Simulation summary

Task: estimate the SCAN result for a free-standing 2D crystal of GeSb2S4 (biaxial strain ε∥ = +1%) (remark: doubtful).
Answer: E_vac − E_CBM 6.2 eV

Q: What does PBE give for a free-standing 2D crystal of MoSeTe (+1.5% uniaxial strain along the shortest lattice vector)?
A: The strain energy per atom is 1.896 meV per atom and the uniaxial stress as force per unit width (positive for tension) is 1.269 N/m.